Relaxed structures from a DFT study of Co(CO)3(NO) adsorbed on TiN(111), with a full layer of NH in the places of the next N

They can include metastable forms and reference structures, such as a clean host or a free molecule. Learned potentials proposed many of the starting structures, and made any amorphous part.

A slab (C3CoH12N49O16Ti48), relaxed in r2SCAN+rVV10 with the first 48 atoms held:
129
Lattice="10.3475 0 0 -5.1737 8.9612 0 0 0 31" pbc="T T F"
O 1.725 0 5
O 6.898 0 5
O -0.862 1.494 5
O 4.311 1.494 5
O 1.725 2.987 5
O 6.898 2.987 5
O -0.862 4.481 5
O 4.311 4.481 5
O -3.449 5.974 5
O 1.725 5.974 5
O -0.862 7.468 5
O 4.311 7.468 5
Ti 3.449 0 5.95
Ti 8.623 0 5.95
Ti 0.862 1.494 5.95
Ti 6.036 1.494 5.95
Ti -1.725 2.987 5.95
Ti 3.449 2.987 5.95
Ti 0.862 4.481 5.95
Ti 6.036 4.481 5.95
Ti -1.725 5.974 5.95
Ti 3.449 5.974 5.95
Ti -4.311 7.468 5.95
Ti 0.862 7.468 5.95
N 0 0 7.17
N 5.174 0 7.17
N 2.587 1.494 7.17
N 7.761 1.494 7.17
N 0 2.987 7.17
N 5.174 2.987 7.17
N -2.587 4.481 7.17
N 2.587 4.481 7.17
N 0 5.974 7.17
N 5.174 5.974 7.17
N -2.587 7.468 7.17
N 2.587 7.468 7.17
Ti 1.725 0 8.389
Ti 6.898 0 8.389
Ti -0.862 1.494 8.389
Ti 4.311 1.494 8.389
Ti 1.725 2.987 8.389
Ti 6.898 2.987 8.389
Ti -0.862 4.481 8.389
Ti 4.311 4.481 8.389
Ti -3.449 5.974 8.389
Ti 1.725 5.974 8.389
Ti -0.862 7.468 8.389
Ti 4.311 7.468 8.389
N 3.45 0 9.611
N 8.623 0 9.611
N 0.863 1.494 9.61
N 6.036 1.493 9.61
N -1.724 2.988 9.61
N 3.45 2.987 9.61
N 0.863 4.481 9.61
N 6.036 4.481 9.61
N -1.724 5.975 9.611
N 3.449 5.975 9.611
N -4.312 7.468 9.61
N 0.863 7.468 9.611
Ti 0.001 0.002 10.833
Ti 5.174 0 10.835
Ti 2.588 1.494 10.832
Ti 7.762 1.495 10.834
Ti 0 2.988 10.832
Ti 5.174 2.988 10.832
Ti -2.586 4.481 10.832
Ti 2.588 4.481 10.833
Ti 0 5.976 10.835
Ti 5.175 5.975 10.833
Ti -2.587 7.469 10.833
Ti 2.588 7.469 10.836
N 4.311 1.494 12.05
N 1.726 2.987 12.049
N 6.899 2.988 12.049
N 1.725 0.001 12.05
N 6.899 0 12.052
N -0.862 1.494 12.051
N -0.862 4.481 12.05
N 4.312 4.481 12.051
N -3.448 5.974 12.05
N 1.725 5.975 12.052
N -0.861 7.468 12.053
N 4.312 7.468 12.051
Ti 3.45 0.003 13.287
Ti 8.625 0.006 13.289
Ti 0.865 1.499 13.285
Ti 6.041 1.497 13.283
Ti -1.719 2.993 13.287
Ti 3.454 2.989 13.286
Ti 0.867 4.486 13.283
Ti 6.039 4.482 13.285
Ti -1.724 5.98 13.288
Ti 3.451 5.976 13.288
Ti -4.312 7.471 13.285
Ti 0.866 7.472 13.296
N 2.589 4.48 14.35
N 0.001 0.002 14.351
N 5.174 0.002 14.352
N 2.588 1.495 14.355
N 7.763 1.496 14.35
N 0.003 2.99 14.354
N 5.176 2.986 14.354
N -2.586 4.481 14.355
N 0 5.974 14.353
N 5.174 5.974 14.352
N -2.589 7.469 14.354
N 2.587 7.469 14.352
H 5.166 0.021 15.366
H 2.581 1.485 15.37
H 7.74 1.506 15.364
H 0.008 2.995 15.369
H 5.179 2.96 15.369
H 2.565 4.451 15.363
H 7.754 4.473 15.37
H -0.004 5.939 15.367
H 5.185 5.959 15.366
H -2.62 7.461 15.369
H 2.619 7.458 15.368
H -5.158 8.959 15.365
O 5.663 7.487 17.33
O 6.453 0.778 17.394
O 1.339 5.147 17.411
N 4.54 7.481 17.633
C 1.984 6.057 17.68
C 1.947 8.847 17.668
Co 2.956 7.467 18.14
C 2.809 7.476 19.913
O 2.709 7.482 21.05

A slab (C3CoH12N49O16Ti48), relaxed in r2SCAN+rVV10 with the first 48 atoms held:
129
Lattice="10.3475 0 0 -5.1737 8.9612 0 0 0 31" pbc="T T F"
O 1.725 0 5
O 6.898 0 5
O -0.862 1.494 5
O 4.311 1.494 5
O 1.725 2.987 5
O 6.898 2.987 5
O -0.862 4.481 5
O 4.311 4.481 5
O -3.449 5.974 5
O 1.725 5.974 5
O -0.862 7.468 5
O 4.311 7.468 5
Ti 3.449 0 5.95
Ti 8.623 0 5.95
Ti 0.862 1.494 5.95
Ti 6.036 1.494 5.95
Ti -1.725 2.987 5.95
Ti 3.449 2.987 5.95
Ti 0.862 4.481 5.95
Ti 6.036 4.481 5.95
Ti -1.725 5.974 5.95
Ti 3.449 5.974 5.95
Ti -4.311 7.468 5.95
Ti 0.862 7.468 5.95
N 0 0 7.17
N 5.174 0 7.17
N 2.587 1.494 7.17
N 7.761 1.494 7.17
N 0 2.987 7.17
N 5.174 2.987 7.17
N -2.587 4.481 7.17
N 2.587 4.481 7.17
N 0 5.974 7.17
N 5.174 5.974 7.17
N -2.587 7.468 7.17
N 2.587 7.468 7.17
Ti 1.725 0 8.389
Ti 6.898 0 8.389
Ti -0.862 1.494 8.389
Ti 4.311 1.494 8.389
Ti 1.725 2.987 8.389
Ti 6.898 2.987 8.389
Ti -0.862 4.481 8.389
Ti 4.311 4.481 8.389
Ti -3.449 5.974 8.389
Ti 1.725 5.974 8.389
Ti -0.862 7.468 8.389
Ti 4.311 7.468 8.389
N 3.45 0.001 9.61
N 8.623 0 9.61
N 0.863 1.494 9.61
N 6.036 1.494 9.611
N -1.725 2.987 9.61
N 3.45 2.987 9.611
N 0.863 4.481 9.61
N 6.036 4.481 9.611
N -1.724 5.974 9.61
N 3.45 5.974 9.61
N -4.311 7.468 9.61
N 0.863 7.468 9.61
Ti 0.001 0.001 10.832
Ti 5.174 0 10.834
Ti 2.587 1.494 10.834
Ti 7.762 1.495 10.834
Ti 0.001 2.988 10.832
Ti 5.174 2.988 10.836
Ti -2.586 4.481 10.834
Ti 2.587 4.482 10.834
Ti 0.001 5.975 10.832
Ti 5.174 5.976 10.834
Ti -2.586 7.469 10.833
Ti 2.588 7.468 10.833
N 6.898 0.001 12.05
N 1.725 2.987 12.049
N -3.449 5.974 12.05
N 1.725 0 12.051
N -0.862 1.494 12.05
N 4.312 1.493 12.052
N 6.899 2.987 12.053
N -0.862 4.48 12.05
N 4.312 4.482 12.052
N 1.726 5.975 12.051
N -0.862 7.468 12.05
N 4.312 7.468 12.051
Ti 3.452 0.005 13.291
Ti 8.626 0.002 13.283
Ti 0.863 1.498 13.284
Ti 6.039 1.498 13.29
Ti -1.722 2.991 13.291
Ti 3.451 2.991 13.289
Ti 0.863 4.484 13.283
Ti 6.039 4.484 13.29
Ti -1.721 5.98 13.283
Ti 3.452 5.977 13.291
Ti -4.308 7.473 13.285
Ti 0.866 7.471 13.284
N 0.001 0.001 14.353
N 5.175 0 14.353
N 2.587 1.495 14.352
N 7.763 1.493 14.352
N 0.002 2.988 14.355
N 5.175 2.988 14.351
N -2.584 4.482 14.351
N 2.587 4.481 14.352
N 0.001 5.975 14.353
N 5.175 5.976 14.354
N -2.586 7.467 14.355
N 2.587 7.469 14.355
H 2.557 1.491 15.366
H 7.763 1.457 15.365
H 0.018 2.979 15.37
H 5.153 2.978 15.367
H -2.584 4.501 15.365
H 2.557 4.465 15.366
H -0.005 5.965 15.368
H 5.183 5.981 15.368
H -2.6 7.441 15.37
H 2.572 7.478 15.37
H 0.01 8.935 15.366
H 5.168 8.954 15.368
O 2.29 2.989 17.337
O 6.594 0.652 17.404
O 6.627 5.266 17.416
C 5.958 1.563 17.688
N 3.406 2.981 17.665
C 5.978 4.362 17.696
Co 4.99 2.968 18.17
C 5.169 2.961 19.941
O 5.293 2.956 21.076

A slab (C3CoH12N49O16Ti48), relaxed in r2SCAN+rVV10 with the first 48 atoms held:
129
Lattice="10.3475 0 0 -5.1737 8.9612 0 0 0 31" pbc="T T F"
O 1.725 0 5
O 6.898 0 5
O -0.862 1.494 5
O 4.311 1.494 5
O 1.725 2.987 5
O 6.898 2.987 5
O -0.862 4.481 5
O 4.311 4.481 5
O -3.449 5.974 5
O 1.725 5.974 5
O -0.862 7.468 5
O 4.311 7.468 5
Ti 3.449 0 5.95
Ti 8.623 0 5.95
Ti 0.862 1.494 5.95
Ti 6.036 1.494 5.95
Ti -1.725 2.987 5.95
Ti 3.449 2.987 5.95
Ti 0.862 4.481 5.95
Ti 6.036 4.481 5.95
Ti -1.725 5.974 5.95
Ti 3.449 5.974 5.95
Ti -4.311 7.468 5.95
Ti 0.862 7.468 5.95
N 0 0 7.17
N 5.174 0 7.17
N 2.587 1.494 7.17
N 7.761 1.494 7.17
N 0 2.987 7.17
N 5.174 2.987 7.17
N -2.587 4.481 7.17
N 2.587 4.481 7.17
N 0 5.974 7.17
N 5.174 5.974 7.17
N -2.587 7.468 7.17
N 2.587 7.468 7.17
Ti 1.725 0 8.389
Ti 6.898 0 8.389
Ti -0.862 1.494 8.389
Ti 4.311 1.494 8.389
Ti 1.725 2.987 8.389
Ti 6.898 2.987 8.389
Ti -0.862 4.481 8.389
Ti 4.311 4.481 8.389
Ti -3.449 5.974 8.389
Ti 1.725 5.974 8.389
Ti -0.862 7.468 8.389
Ti 4.311 7.468 8.389
N 3.449 0 9.61
N 8.623 0 9.61
N 0.862 1.494 9.611
N 6.036 1.494 9.61
N -1.724 2.987 9.61
N 3.449 2.987 9.61
N 0.863 4.481 9.611
N 6.036 4.481 9.61
N -1.724 5.975 9.611
N 3.45 5.974 9.611
N -4.311 7.468 9.611
N 0.863 7.468 9.61
Ti 0 0 10.834
Ti 5.174 0 10.832
Ti 2.587 1.494 10.835
Ti 7.762 1.494 10.833
Ti 0 2.988 10.835
Ti 5.174 2.988 10.833
Ti -2.586 4.482 10.833
Ti 2.588 4.481 10.834
Ti 0.002 5.976 10.833
Ti 5.176 5.975 10.833
Ti -2.587 7.469 10.833
Ti 2.588 7.468 10.833
N 6.9 -0.001 12.048
N 4.311 1.493 12.049
N 6.899 2.989 12.049
N 1.725 0 12.052
N -0.862 1.494 12.052
N 1.725 2.987 12.052
N -0.862 4.481 12.051
N 4.312 4.481 12.051
N -3.449 5.975 12.05
N 1.725 5.974 12.051
N -0.862 7.468 12.05
N 4.313 7.468 12.051
Ti 3.454 0.003 13.289
Ti 8.625 0.006 13.288
Ti 0.865 1.496 13.289
Ti 6.038 1.498 13.279
Ti -1.724 2.992 13.291
Ti 3.451 2.989 13.289
Ti 0.865 4.484 13.288
Ti 6.037 4.484 13.287
Ti -1.721 5.978 13.284
Ti 3.453 5.979 13.286
Ti -4.309 7.472 13.29
Ti 0.868 7.471 13.287
N 5.176 0.001 14.35
N 7.76 1.495 14.35
N -2.585 4.482 14.349
N 0 0 14.355
N 2.587 1.494 14.351
N 0 2.988 14.355
N 5.175 2.986 14.352
N 2.588 4.481 14.354
N 0.001 5.975 14.354
N 5.175 5.974 14.356
N -2.585 7.468 14.355
N 2.587 7.468 14.35
H 2.586 1.461 15.365
H 7.709 1.498 15.364
H -0.008 2.973 15.37
H 5.174 2.958 15.366
H 2.588 4.473 15.369
H 7.74 4.505 15.362
H -0.008 5.972 15.368
H 5.183 5.957 15.371
H -2.589 7.47 15.37
H 2.615 7.46 15.365
H 5.147 8.946 15.37
H 0.03 8.954 15.364
O 3.245 8.619 17.316
O 3.597 0.844 17.444
O 6.651 4.273 17.446
N 7.565 0.4 17.591
C 4.696 1.073 17.679
C 6.551 3.156 17.686
Co 6.377 1.443 18.114
C 6.303 1.496 19.888
O 6.256 1.531 21.029

A slab (C3CoH12N49O16Ti48), relaxed in r2SCAN+rVV10 with the first 48 atoms held:
129
Lattice="10.3475 0 0 -5.1737 8.9612 0 0 0 31" pbc="T T F"
O 1.725 0 5
O 6.898 0 5
O -0.862 1.494 5
O 4.311 1.494 5
O 1.725 2.987 5
O 6.898 2.987 5
O -0.862 4.481 5
O 4.311 4.481 5
O -3.449 5.974 5
O 1.725 5.974 5
O -0.862 7.468 5
O 4.311 7.468 5
Ti 3.449 0 5.95
Ti 8.623 0 5.95
Ti 0.862 1.494 5.95
Ti 6.036 1.494 5.95
Ti -1.725 2.987 5.95
Ti 3.449 2.987 5.95
Ti 0.862 4.481 5.95
Ti 6.036 4.481 5.95
Ti -1.725 5.974 5.95
Ti 3.449 5.974 5.95
Ti -4.311 7.468 5.95
Ti 0.862 7.468 5.95
N 0 0 7.17
N 5.174 0 7.17
N 2.587 1.494 7.17
N 7.761 1.494 7.17
N 0 2.987 7.17
N 5.174 2.987 7.17
N -2.587 4.481 7.17
N 2.587 4.481 7.17
N 0 5.974 7.17
N 5.174 5.974 7.17
N -2.587 7.468 7.17
N 2.587 7.468 7.17
Ti 1.725 0 8.389
Ti 6.898 0 8.389
Ti -0.862 1.494 8.389
Ti 4.311 1.494 8.389
Ti 1.725 2.987 8.389
Ti 6.898 2.987 8.389
Ti -0.862 4.481 8.389
Ti 4.311 4.481 8.389
Ti -3.449 5.974 8.389
Ti 1.725 5.974 8.389
Ti -0.862 7.468 8.389
Ti 4.311 7.468 8.389
N 3.449 0 9.61
N 8.623 0 9.611
N 0.862 1.494 9.61
N 6.036 1.494 9.61
N -1.725 2.987 9.61
N 3.449 2.987 9.61
N 0.863 4.481 9.61
N 6.036 4.481 9.61
N -1.724 5.975 9.61
N 3.449 5.975 9.611
N -4.311 7.468 9.611
N 0.863 7.468 9.611
Ti 0 0.001 10.834
Ti 5.174 0.001 10.834
Ti 2.587 1.495 10.833
Ti 7.761 1.495 10.834
Ti 0 2.987 10.832
Ti 5.175 2.989 10.833
Ti -2.587 4.482 10.833
Ti 2.588 4.481 10.833
Ti 0.001 5.975 10.833
Ti 5.174 5.976 10.833
Ti -2.586 7.468 10.834
Ti 2.588 7.469 10.834
N 4.312 1.494 12.05
N -0.862 4.481 12.048
N 1.724 0.001 12.051
N 6.898 0 12.052
N -0.862 1.494 12.051
N 1.724 2.987 12.05
N 6.898 2.988 12.051
N 4.313 4.481 12.05
N -3.449 5.975 12.051
N 1.725 5.975 12.051
N -0.862 7.468 12.051
N 4.312 7.468 12.052
Ti 3.45 0.005 13.285
Ti 8.624 0.005 13.288
Ti 0.865 1.499 13.289
Ti 6.038 1.497 13.287
Ti -1.723 2.991 13.286
Ti 3.453 2.99 13.284
Ti 0.867 4.484 13.284
Ti 6.039 4.483 13.289
Ti -1.722 5.98 13.286
Ti 3.452 5.977 13.287
Ti -4.309 7.472 13.288
Ti 0.863 7.471 13.291
N 7.761 1.493 14.349
N 2.588 4.483 14.348
N -2.588 7.469 14.349
N 0 0.001 14.355
N 5.173 0.001 14.355
N 2.588 1.496 14.354
N 0 2.99 14.353
N 5.174 2.987 14.355
N -2.584 4.482 14.353
N 0 5.974 14.351
N 5.174 5.974 14.355
N 2.587 7.468 14.355
H 2.587 1.503 15.37
H 7.738 1.498 15.363
H -0.028 2.994 15.368
H 5.173 2.971 15.37
H 2.598 4.445 15.361
H -2.572 4.499 15.368
H -0.001 5.913 15.364
H 5.171 5.963 15.37
H -2.57 7.479 15.364
H 2.578 7.459 15.37
H -0.021 8.945 15.369
H 5.17 8.957 15.37
O -1.314 7.331 17.321
O 1.879 3.546 17.431
O 7.726 2.57 17.46
N -1.065 6.231 17.604
C -1.875 3.409 17.693
C 0.857 4.004 17.678
Co -0.72 4.687 18.122
C -0.684 4.579 19.896
O -0.661 4.503 21.035

A slab (C3CoH12N49O16Ti48), relaxed in rev-vdW-DF2 with the first 48 atoms held:
129
Lattice="10.362 0 0 -5.181 8.9737 0 0 0 31.0434" pbc="T T F"
O 1.727 0 5.007
O 6.908 0 5.007
O -0.863 1.496 5.007
O 4.317 1.496 5.007
O 1.727 2.991 5.007
O 6.908 2.991 5.007
O -0.863 4.487 5.007
O 4.317 4.487 5.007
O -3.454 5.982 5.007
O 1.727 5.982 5.007
O -0.863 7.479 5.007
O 4.317 7.479 5.007
Ti 3.454 0 5.958
Ti 8.635 0 5.958
Ti 0.863 1.496 5.958
Ti 6.045 1.496 5.958
Ti -1.727 2.991 5.958
Ti 3.454 2.991 5.958
Ti 0.863 4.487 5.958
Ti 6.045 4.487 5.958
Ti -1.727 5.982 5.958
Ti 3.454 5.982 5.958
Ti -4.317 7.479 5.958
Ti 0.863 7.479 5.958
N 0 0 7.18
N 5.181 0 7.18
N 2.591 1.496 7.18
N 7.772 1.496 7.18
N 0 2.991 7.18
N 5.181 2.991 7.18
N -2.591 4.487 7.18
N 2.591 4.487 7.18
N 0 5.982 7.18
N 5.181 5.982 7.18
N -2.591 7.479 7.18
N 2.591 7.479 7.18
Ti 1.727 0 8.401
Ti 6.908 0 8.401
Ti -0.863 1.496 8.401
Ti 4.317 1.496 8.401
Ti 1.727 2.991 8.401
Ti 6.908 2.991 8.401
Ti -0.863 4.487 8.401
Ti 4.317 4.487 8.401
Ti -3.454 5.982 8.401
Ti 1.727 5.982 8.401
Ti -0.863 7.479 8.401
Ti 4.317 7.479 8.401
N 3.454 0.001 9.623
N 8.635 0.001 9.624
N 0.864 1.496 9.623
N 6.045 1.496 9.624
N -1.727 2.992 9.623
N 3.454 2.992 9.623
N 0.864 4.488 9.624
N 6.044 4.487 9.623
N -1.727 5.983 9.623
N 3.454 5.983 9.624
N -4.318 7.479 9.623
N 0.864 7.479 9.624
Ti 0.001 0.002 10.849
Ti 5.181 0.002 10.849
Ti 2.591 1.498 10.848
Ti 7.773 1.498 10.85
Ti 0 2.992 10.848
Ti 5.182 2.994 10.849
Ti -2.59 4.488 10.848
Ti 2.592 4.488 10.85
Ti 0 5.984 10.85
Ti 5.182 5.984 10.849
Ti -2.59 7.48 10.848
Ti 2.591 7.48 10.852
N 1.727 0.002 12.065
N 6.908 0 12.068
N -0.863 1.497 12.068
N 4.317 1.497 12.066
N 1.728 2.992 12.066
N 6.908 2.993 12.066
N -0.864 4.488 12.065
N 4.317 4.488 12.069
N -3.454 5.983 12.066
N 1.727 5.984 12.068
N -0.863 7.479 12.068
N 4.317 7.479 12.068
Ti 3.453 0.002 13.3
Ti 8.638 0.005 13.307
Ti 0.865 1.502 13.301
Ti 6.047 1.498 13.297
Ti -1.723 2.997 13.301
Ti 3.458 2.993 13.302
Ti 0.866 4.492 13.296
Ti 6.046 4.488 13.302
Ti -1.728 5.987 13.3
Ti 3.456 5.985 13.308
Ti -4.318 7.482 13.296
Ti 0.864 7.482 13.309
N 0.001 0.003 14.376
N 5.179 0.001 14.376
N 2.591 1.496 14.381
N 7.772 1.498 14.378
N 0.001 2.995 14.38
N 5.182 2.99 14.381
N -2.59 4.489 14.382
N 2.59 4.487 14.378
N -0.002 5.984 14.375
N 5.182 5.983 14.378
N -2.594 7.479 14.379
N 2.59 7.479 14.38
H 5.163 0.024 15.398
H 2.587 1.487 15.405
H 7.756 1.506 15.401
H 0.006 3.003 15.404
H 5.187 2.965 15.405
H 2.57 4.465 15.401
H 7.768 4.482 15.406
H -0.014 5.944 15.398
H 5.204 5.984 15.402
H -2.613 7.472 15.403
H 2.594 7.48 15.406
H -5.151 8.96 15.399
O 5.372 7.582 17.418
O 6.186 0.879 17.515
O 1.068 5.218 17.494
C 1.699 6.136 17.801
N 4.257 7.573 17.783
C 1.662 8.951 17.817
Co 2.662 7.553 18.301
C 2.462 7.537 20.084
O 2.328 7.522 21.227

A slab (C3CoH12N49O16Ti48), relaxed in vdW-DF2 with the first 48 atoms held:
129
Lattice="10.6041 0 0 -5.3021 9.1834 0 0 0 31.7688" pbc="T T F"
O 1.768 0 5.124
O 7.069 0 5.124
O -0.883 1.531 5.124
O 4.418 1.531 5.124
O 1.768 3.061 5.124
O 7.069 3.061 5.124
O -0.883 4.592 5.124
O 4.418 4.592 5.124
O -3.535 6.122 5.124
O 1.768 6.122 5.124
O -0.883 7.653 5.124
O 4.418 7.653 5.124
Ti 3.534 0 6.098
Ti 8.837 0 6.098
Ti 0.883 1.531 6.098
Ti 6.186 1.531 6.098
Ti -1.768 3.061 6.098
Ti 3.534 3.061 6.098
Ti 0.883 4.592 6.098
Ti 6.186 4.592 6.098
Ti -1.768 6.122 6.098
Ti 3.534 6.122 6.098
Ti -4.418 7.653 6.098
Ti 0.883 7.653 6.098
N 0 0 7.348
N 5.302 0 7.348
N 2.651 1.531 7.348
N 7.953 1.531 7.348
N 0 3.061 7.348
N 5.302 3.061 7.348
N -2.651 4.592 7.348
N 2.651 4.592 7.348
N 0 6.122 7.348
N 5.302 6.122 7.348
N -2.651 7.653 7.348
N 2.651 7.653 7.348
Ti 1.768 0 8.597
Ti 7.069 0 8.597
Ti -0.883 1.531 8.597
Ti 4.418 1.531 8.597
Ti 1.768 3.061 8.597
Ti 7.069 3.061 8.597
Ti -0.883 4.592 8.597
Ti 4.418 4.592 8.597
Ti -3.535 6.122 8.597
Ti 1.768 6.122 8.597
Ti -0.883 7.653 8.597
Ti 4.418 7.653 8.597
N 3.535 0.001 9.847
N 8.837 0 9.848
N 0.884 1.531 9.847
N 6.186 1.531 9.847
N -1.767 3.062 9.847
N 3.535 3.062 9.847
N 0.884 4.593 9.847
N 6.186 4.592 9.847
N -1.767 6.123 9.847
N 3.535 6.123 9.848
N -4.418 7.653 9.847
N 0.884 7.653 9.848
Ti 0.002 0.003 11.101
Ti 5.302 0.002 11.102
Ti 2.652 1.532 11.101
Ti 7.955 1.533 11.102
Ti 0.001 3.062 11.1
Ti 5.303 3.064 11.101
Ti -2.65 4.593 11.101
Ti 2.653 4.593 11.102
Ti 0 6.124 11.102
Ti 5.303 6.123 11.101
Ti -2.649 7.654 11.1
Ti 2.652 7.654 11.105
N 1.768 0.001 12.344
N 7.07 0 12.346
N -0.883 1.531 12.346
N 4.418 1.532 12.345
N 1.768 3.061 12.344
N 7.07 3.063 12.344
N -0.884 4.592 12.344
N 4.419 4.592 12.347
N -3.534 6.122 12.344
N 1.768 6.123 12.346
N -0.883 7.654 12.347
N 4.418 7.653 12.345
Ti 3.534 0.001 13.617
Ti 8.841 0.006 13.622
Ti 0.885 1.537 13.617
Ti 6.189 1.532 13.611
Ti -1.763 3.067 13.617
Ti 3.539 3.062 13.619
Ti 0.887 4.597 13.611
Ti 6.187 4.593 13.618
Ti -1.768 6.128 13.618
Ti 3.538 6.124 13.623
Ti -4.419 7.657 13.609
Ti 0.885 7.657 13.625
N 0.001 0.002 14.689
N 5.301 0.001 14.69
N 2.651 1.531 14.695
N 7.954 1.533 14.69
N 0.002 3.065 14.693
N 5.304 3.059 14.693
N -2.651 4.593 14.695
N 2.651 4.591 14.691
N -0.001 6.123 14.69
N 5.303 6.123 14.69
N -2.655 7.654 14.693
N 2.652 7.654 14.691
H 5.293 0.025 15.709
H 2.648 1.524 15.715
H 7.935 1.545 15.708
H 5.311 3.039 15.713
H 0.007 3.074 15.713
H 2.63 4.574 15.71
H 7.95 4.59 15.715
H -0.007 6.09 15.708
H 5.328 6.134 15.709
H -2.677 7.649 15.712
H 2.664 7.654 15.711
H -5.274 9.166 15.707
O 5.541 7.688 17.723
O 6.509 0.905 17.826
O 1.222 5.349 17.831
N 4.432 7.712 18.136
C 1.829 6.271 18.175
C 1.822 9.173 18.171
Co 2.816 7.724 18.694
C 2.653 7.731 20.534
O 2.572 7.733 21.681
